Computed values

1. Li-P co-doped wurtzite AlN with 4.17% Li and 4.17% P on the cation sites, zero external stress, random alloy modelled by one Al$_{44}$Li$_{2}$P$_{2}$N$_{48}$ SQS, no domain walls: r2SCAN+rVV10 (remark: not checked against measurements) elastic constant C11 387 GPa, elastic constant C12 134 GPa, elastic constant C13 103 GPa, elastic constant C33 363 GPa, elastic constant C44 117 GPa
2. wurtzite AlN doped with 16.7% La on the cation sites, single-domain (0001) epitaxial film, +3% biaxial strain, alloy modeled by one Al$_{40}$La$_{8}$N$_{48}$ SQS: PBEsol (remark: not checked against measurements) elastic constant C11 236 GPa, elastic constant C12 96 GPa, elastic constant C13 97 GPa, elastic constant C33 237 GPa, elastic constant C44 82 GPa
3. polar orthorhombic (Pca21) Hf0.5Zr0.5O2 with Ti on 6.25% of the cation sites, (111) film at +1% biaxial strain, one quasi-random Hf15Zr15Ti2O64 cell, single domain, axis 1 the long one and 3 along the polarization as counted from fluorite: LDA (remark: not checked against measurements) elastic constant C11 348 GPa, elastic constant C22 387 GPa, elastic constant C33 376 GPa, elastic constant C23 121 GPa, elastic constant C13 98 GPa, elastic constant C12 131 GPa
4. Pca2₁ Hf$_{0.5}$Zr$_{0.5}$O$_{2}$ with Al on 12.5% and W on 6.25% of the cation sites, unstressed, one Hf$_{13}$Zr$_{13}$Al$_{4}$W$_{2}$O$_{64}$ special quasi-random structure, single-domain, long axis labelled 1, positive 3 along the polarization relative to the fluorite parent phase: PBEsol (remark: not checked against measurements) elastic constant C11 226 GPa, elastic constant C22 332 GPa, elastic constant C33 342 GPa, elastic constant C23 107 GPa, elastic constant C13 57 GPa, elastic constant C12 85 GPa